Au(111) (clean surface), ordered monolayer of the sulfonic acid C10H5F17O3S (R-SO3H → RSO3* + ½ H2, R = 1H,1H,2H,2H-perfluorodecyl), 3.43 molecules per nm², 1 per cell; optB88-vdW on rev-vdW-DF2 geometries (remark: not checked against measurements; noisy by about 0.05 eV; without the herringbone reconstruction); work function of the bare surface: 5.49 eV
zinc oxide, O vacancy neighboring a S atom occupying an O lattice site, net spin 0 μB at charge +2 and 1 μB at charge +1, in a metastable form at charge +1; HSE06 (remark: one charge is never the lowest (negative U); such energies were too low in their lab check); vertical optical transition energy for electron ionization at q = +1: 1.87 eV; vertical optical emission energy, defect to valence band, charge +1 before capture: 0.67 eV
gallium nitride, Li atom occupying a Ga lattice site neighboring a Fe atom occupying a Ga lattice site, charge -2, Cs symmetry, local vibrational mode: the 8th highest of 9, in a phonon gap; r2SCAN (remark: its lab check passed, but had no case like this); harmonic frequency shift on replacing the defect's ⁷Li with ⁶Li: 8.9 cm⁻¹; harmonic ¹⁴N → ¹⁵N isotope shift for an N atom 2.05 Å from the defect Li atom: -2.4 cm⁻¹
fluorinated bixbyite Y2O3(111), with 9.3 F per nm², recoil ejection of O from the surface, kick along the outward normal to the O atom, which has 3 O-Y bonds to the surface and lies 0.35 Å below the highest atom, 1.94 nm² cell at 0 K; r2SCAN molecular dynamics (remark: not checked against measurements; from the kinematics of one elastic head-on hit from behind, so not a sputtering threshold); binary-collision lower limit on the He ion energy needed for the threshold recoil: 16.5 eV; binary-collision lower limit on the Ne ion energy needed for the threshold recoil: 10.7 eV; binary-collision lower limit on the Ar ion energy needed for the threshold recoil: 13.0 eV; binary-collision lower limit on the Kr ion energy needed for the threshold recoil: 19.7 eV; binary-collision lower limit on the Xe ion energy needed for the threshold recoil: 27.3 eV; min. e-beam energy for threshold recoil: 72.1 keV
BAs (space group F-43m) doped with Mg to 2.3×10²¹ cm⁻³ (6.25% substitution of B), periodic array of neutral dopants, at the undoped r2SCAN lattice, no spin-orbit coupling; HSE06 on r2SCAN geometries (remark: this method missed its lab check); calculated carrier-induced bandgap shift at matched hole density (undoped host, uniform neutralising background): -0.035 eV; Drude effective mass of the pure host with as many valence-band holes on a homogeneous negative background: 0.374 m0; ħω_p (unscreened, undoped host with jellium background, equal hole density): 2.90 eV
GaMe3 adsorbed on bare WC(0001), ending in W, coverage 1.14 per nm², intact; rev-vdW-DF2 (remark: the same calculation in r2SCAN+rVV10 missed its lab check; at best metastable, as a reacted form is lower in r2SCAN+rVV10); E<sub>ad</sub> (negative values indicate attraction to the surface): -1.92 eV
a single Ta adatom at a close-packed step of Ir(100); transition-state theory on r2SCAN+rVV10 (remark: this method missed its lab check on barriers); hopping rate per path for step descent at 25 °C: 5.9e-27 s⁻¹; hopping rate per path for step descent at 100 °C: 3.5e-19 s⁻¹; hopping rate per path for step descent at 250 °C: 2.5e-10 s⁻¹; hopping rate per path for step descent at 400 °C: 2e-05 s⁻¹
the reaction Cu(hfac)(cod)* → Cu(CF3C(O)CC(CF3)O)(cod)* + H* on Al-terminated θ-CuAl2(001) precovered with 1.6 hfac per nm², 1.83 nm² cell, cod: 1,5-cyclooctadiene, hfac: hexafluoroacetylacetonate; RPBE//rev-vdW-DF2 (remark: the surface itself rearranges; the layer rearranges into a higher form than its reference, and a lower one may exist; the clean surface was searched harder than the layer; it binds differently on the clean surface); E<sub>TS</sub>(covered) − E<sub>TS</sub>(clean), both relative to the gas phase: 1.56 eV
unmodified RuAl (110) surface, ordered monolayer of the sulfonic acid C12H26O3S (R-SO3H → RSO3* + ½ H2, R = dodecyl), 3.19 molecules per nm², 2 per cell; r2SCAN+rVV10 on rev-vdW-DF2 geometries (remark: not checked against measurements; r2SCAN+rVV10's magnetism here may be an artefact); reaction energy per molecule relative to the uncoated surface and gas-phase molecules (negative = favorable): -2.65 eV; work function of the bare surface: 4.81 eV
hafnon (hafnium silicate), Co atom occupying a Hf lattice site, charge -1, spin 2, about C2v symmetry, nucleus: Si with 4 O at 1.63 to 1.64 Å, 3.61 Å from the atom with the most spin, mean of 2 alike; HSE06 (remark: the isotropic part lacks core polarization); A<sub>iso</sub>(²⁹Si): -3.36 MHz; axial spin-dipolar term b of the ²⁹Si A-tensor (A∥ = a<sub>iso</sub> + 2b): -0.79 MHz
lone Zn ad-atom on W(100); RPBE (remark: the same calculation in r2SCAN+rVV10 missed its lab check on metal adatoms); adatom adsorption energy, E<sub>ads</sub> = E(slab+atom) − E(slab) − E(atom): -1.556 eV
HfZrO4 (Pc), Al on Zr's site next to La on Zr's site, an ordered alloy, in its lowest form at each charge; r2SCAN (remark: not checked against measurements); algebraically smallest eigenvalue of P<sub>ij</sub>, the elastic dipole tensor, in the -2 charge state with E<sub>F</sub> at the valence-band edge (positive if the crystal expands): 2.0 eV; elastic dipole P<sub>mid</sub> (intermediate eigenvalue, positive for outward expansion of the crystal), charge -2, E<sub>F</sub> = VBM: 12.4 eV; largest eigenvalue of the defect force-dipole tensor at charge -2, with the Fermi level at the valence band edge (positive when the defect expands the lattice): 22.3 eV
reactant complex (RC) of MoO<sub>2</sub>F<sub>2</sub> + HN(CH<sub>3</sub>)<sub>2</sub> → MoO<sub>2</sub>(N(CH<sub>3</sub>)<sub>2</sub>)F + HF, a gas-phase protolysis, singlet; r2SCAN-D4//ωB97X-D3(BJ) (remark: not checked against measurements); ΔH(298 K) relative to separated reactants: -110.9 kJ mol⁻¹
post-reaction complex of the ligand exchange PtH(CH<sub>3</sub>)(CO)<sub>2</sub> + AlH<sub>3</sub> → PtH<sub>2</sub>(CO)<sub>2</sub> + AlH<sub>2</sub>(CH<sub>3</sub>) in the gas phase, singlet; ωB97X-D3(BJ); S − ΣS(free reactants) at 298 K, 1 bar: -151.8 J/(mol K); Pt–Al bond length (additional bond between the reactants): 2.52 angstrom; bond order (Mayer) of the additional Pt···Al bonding interaction between the reactants: 0.38; Pt–H bond length (additional bond between the reactants): 1.75 angstrom; bond order (Mayer) of the additional Pt···H bonding interaction between the reactants: 0.48; overall charge on the first reactant's atoms by Hirshfeld (stockholder) partitioning: 0.05 e
transition state 2 in the aqueous-phase scission of the Si-Si bond of Si(SiH<sub>3</sub>)(OH)<sub>2</sub>-SiH<sub>3</sub>, a cluster model of Si, by the HF<sub>2</sub>⁻ anion, 2 further explicit waters, etchant at 1 mol/L, associative path; at this point: Si-Si breaks; B3LYP-D4/C-PCM; length of the Si–Si bond to the leaving group: 3.163 angstrom; magnitude of the imaginary wavenumber: 78 cm⁻¹
amorphous-phase InGaZnO<sub>4</sub>, Ga atom (neighbours O at 1.90, 1.90, 1.94 and 2.03 Å; H at 1.66 Å; nearest metal Ga at 2.82 Å; 1.66 Å from the defect) at an O vacancy holding one H (charge -1; as H on metal; the missing O was bonded to 2 Ga and 1 Zn; nearest metals Ga at 1.4 Å, Zn at 1.9 Å, Ga at 2.3 Å, Ga at 3.0 Å and Zn at 3.4 Å); r2SCAN ΔSCF (remark: not checked against measurements; a learned potential made the glass; it may ionize in a larger cell; metals trap two of the electrons, and in HSE06 such forms are almost never as stable as charge +1; without the cell's charged background, about 0.2 eV higher per unit of positive charge); Ga 2p core-level shift (CLS) from the mean Ga binding energy in the pristine film: -0.20 eV
monoclinic zirconia, Au atom occupying a Zr lattice site, charge 0, spin 1/2, about C1 symmetry, nucleus: Au with 4 O at 1.94 to 2.01 Å, part of the defect, 3.03 Å from the atom with the most spin; r2SCAN on HSE06 geometries (remark: this charge is never the stable one); site spin magnetisation (Voronoi-cell integration): 0.014 electrons
hafnium disilicide (Cmcm), isolated [100] nanowire with a diameter of 0.58 nm, made, 6 atoms per repeat, as Hf2Si4; RPBE on rescaled r2SCAN geometries (remark: not checked against measurements); per-atom excess energy E<sub>exc</sub> vs. bulk (0 K): 1.359 eV/atom; effective surface energy γ<sub>eff</sub> at 0 K (excess energy per nominal area): 1.92 J/m^2
Ta(CO)<sub>2</sub>* → Ta(CO)* + CO* on TaN(10-11) (ε phase, N-term.); harmonic transition-state theory on r2SCAN+rVV10//rev-vdW-DF2 (remark: the same calculation in rev-vdW-DF2 missed its lab check on barriers); base-10 logarithm of the forward reaction rate constant in s⁻¹ at 200 °C: 2.8; base-10 logarithm of the forward reaction rate constant in s⁻¹ at 300 °C: 4.7; base-10 logarithm of the forward reaction rate constant in s⁻¹ at 400 °C: 6.0
α-cristobalite SiO<sub>2</sub>(101) with single silanols (one OH per surface Si) at 4.9 per nm², reaction O-GaEt2* + O3 → O-GaEt(CH2CH2-OOOH)* (oxidant's insertion; following O-H* + GaEt3 → O-GaEt2* + C2H6; the grafted Ga is bonded to one O and one OH of the surface), 1.63 nm² cell; HSE06-D3(BJ)//r2SCAN+rVV10 (remark: not checked against measurements; an electron probably moves on adsorption; the surface has already gained unpaired spins); adsorption energy before reaction, E(adsorbed) − E(separated): -0.89 eV
bimolecular gas-phase insertion step SiHCl + HfCl<sub>4</sub> → Hf(SiHCl<sub>2</sub>)Cl<sub>3</sub>; ωB97M-V//ωB97X-D3(BJ) (remark: this method missed its lab check on transition metals' reaction enthalpies; the bond is only partly broken in the product); reaction enthalpy ΔH<sub>r</sub> (298 K): -81.1 kJ mol⁻¹; ΔG<sub>r</sub> at 1 bar and 100 °C: -24.3 kJ mol⁻¹; ΔG<sub>r</sub> at 1 bar and 200 °C: -8.3 kJ mol⁻¹; ΔG<sub>r</sub> at 1 bar and 300 °C: 7.6 kJ mol⁻¹; ΔG<sub>r</sub> at 1 bar and 400 °C: 23.4 kJ mol⁻¹
N vacancy near the interface of Si<sub>3</sub>N<sub>4</sub> on polar Al<sub>0.25</sub>Ga<sub>0.75</sub>N surfaces, 3.9 Å into the Al0.25Ga0.75N from interface 1, the metal face, (0001), of Al0.25Ga0.75N against Si3N4, at a site bonded to 4 Ga; HSE06 (remark: one site in one model; a metastable level; this method missed its lab check; includes rebonding); defect transition level above the valence band of Al<sub>0.25</sub>Ga<sub>0.75</sub>N for charge +2 → +1, without lattice relaxation after the transition: 1.56 eV; E<sub>rel</sub> (q: +2 → +1, after the vertical transition): 0.97 eV; total mass-weighted displacement, +2/+1: 3.6 amu^½ Å
amorphous In-Ga-Zn oxide (In:Ga:Zn = 1:1:4), O atom (bonded to 1 In, 1 Ga and 2 Zn at 1.87 to 2.14 Å) (the lower in coupling of 2 such), defect-free, quenched sample 5; r2SCAN (remark: such values missed their lab check; a learned potential made the glass); ¹⁷O C_Q: -2.55 MHz; electric field gradient asymmetry parameter: 0.80
bare 2×2 adatom–rest-atom reconstructed (111) face of Si, reacted MoO2Cl2 (split into ClMoO2 (on Si) and Cl (on Si)), coverage 0.65 per nm²; r2SCAN on r2SCAN+rVV10 geometries (remark: the real surface's full reconstruction is left out; other products may be lower); vacuum level (VL) shift due to the adsorbate, referenced to the adsorbate-free surface: 0.22 eV
gas-phase formation of Mo(NH<sub>2</sub>)<sub>4</sub> and HCl from Mo(NH<sub>2</sub>)<sub>3</sub>Cl and NH<sub>3</sub> by protonolysis; collision-limit rate theory on PBE0-D3(BJ)//ωB97X-D3(BJ) (remark: the same calculation in ωB97M-V missed its lab check on rates; no saddle was found, and the real rate may be far lower; needs a change of spin, so may be far slower); upper-bound log10 k<sub>inf</sub> (singlet pathway, T = 100 °C, k<sub>inf</sub> in cm3 molecule-1 s-1): -24.4; upper-bound log10 k<sub>inf</sub> (singlet pathway, T = 200 °C, k<sub>inf</sub> in cm3 molecule-1 s-1): -21.5; upper-bound log10 k<sub>inf</sub> (singlet pathway, T = 300 °C, k<sub>inf</sub> in cm3 molecule-1 s-1): -19.7; upper-bound log10 k<sub>inf</sub> (singlet pathway, T = 400 °C, k<sub>inf</sub> in cm3 molecule-1 s-1): -18.3
O vacancy near the interface of SiO<sub>2</sub> on Si<sub>0.25</sub>Ge<sub>0.75</sub>(001) at its own lattice constant, 5.6 Å into the amorphous SiO2 from interface 2, at a site bonded to 2 Si, Fermi level at the VBM of Si0.25Ge0.75, against O2 molecules; r2SCAN (remark: one site in one model; not checked against measurements); ΔE<sub>f</sub>, charge state 0: 5.71 eV
amorphous In-Ga-O with In:Ga = 1:1, O atom (bonded to 2 In and 1 Ga; 3.29 Å from the defect) at an O vacancy with one H 2.1 Å away (charge -1; as H on metal; the missing O was bonded to 2 In and 1 Ga; the metals nearest to the vacant site are Ga at 1.6 Å, In at 2.0 Å, In at 2.2 Å, In at 3.7 Å and Ga at 3.7 Å); r2SCAN (remark: not checked against measurements; a learned potential made the glass; it may ionize in a larger cell; metals trap two of the electrons, and in HSE06 such forms are almost never as stable as charge +1; without the cell's charged background, about 0.2 eV higher per unit of positive charge; with the core hole its sign may differ); initial-state ΔBE(O 1s) vs. the O mean in the defect-free film: -0.61 eV; O 1s binding energy shift in the initial-state approximation, relative to the same atom without the defect: -0.33 eV
bare C54-TiSi2(001), F atom (in CF; bonded to C) of reacted CF2 (split into CF (on Si and Ti) and F (on Ti)), coverage 0.64 per nm²; RPBE ΔSCF on r2SCAN+rVV10 geometries (remark: its lab check passed, but had no case like this; the thin slab distorts; the surface is metastable, as it has a lower form; other products may be lower); E<sub>B</sub>(F 1s) (E<sub>F</sub> = 0, calibrated to one experimental line): 685.43 eV
CpRu(CO)2Et* → CpRu(CO)2(C2H4)* + H* on Ru(10-15) with 8.9 NH per nm² preadsorbed, 1.69 nm² cell; r2SCAN+rVV10//rev-vdW-DF2 (remark: the same calculation in rev-vdW-DF2 missed its lab check on clean surfaces' barriers); E<sub>a</sub> from the adsorbed reactant: 0.77 eV; saddle-point energy with respect to the gaseous reactant: -1.28 eV
hydrogen interstitial (H_i) in amorphous In-Sn oxide with In:Sn = 5:1, charge -1, as a hydroxyl whose O is bonded to In at 2.23 Å, In at 2.25 Å, In at 2.47 Å, with the next O 1.75 Å from H; r2SCAN (remark: a learned potential made the glass; this method's wavenumbers just missed their lab check); harmonic O–H stretch wavenumber: 3274 cm⁻¹; O-H bond length: 0.988 angstrom; Bader charge of H: 0.61 e
Pd_Ta in a-TaB<sub>2</sub>, mean over sites; PBEsol on r2SCAN geometries (remark: not checked against measurements; a learned potential made the glass; sites were chosen for an easy hop of the host's atom); E<sub>m</sub> (hop into adjacent Ta vacancy): 0.58 eV
a-InGaZnO (In:Ga:Zn = 2:3:1), O atom (bonded to 1 In and 2 Ga; 3.24 Å from the defect) at an O vacancy (charge 0; the missing O was bonded to 1 In, 1 Ga and 1 Zn; nearest metals In at 1.8 Å, Ga at 2.0 Å, Zn at 2.2 Å, In at 3.3 Å and In at 3.5 Å); LAK on r2SCAN geometries (remark: such values missed their lab check; a learned potential made the glass; includes a lasting rearrangement of the glass); ¹⁷O C_Q: 4.87 MHz